Computed values

orthorhombic Li4Ba3Bi4 (space group Immm)
functional: DFT-r2SCAN
shear elastic modulus: 22 GPa
Young's modulus (Y): 54 GPa

orthorhombic BiCdSe2Br (space group Pnma)
functional: r2SCAN+rVV10
shear elastic modulus: 17 GPa
Young's modulus (Y): 46 GPa